Calculated properties

MnP-type nickel monosilicide, +2.25% uniaxial strain along [010], other dimensions held / r2SCAN / room-temperature resistivity 9.2 μΩ-cm [measured: unstrained NiSi (Pnma): resistivity 14 μΩ cm]
CsKSe [P42/mmc] / HSE06 (remark: without LO-TO splitting) / top zone-centre optical mode 115 1/cm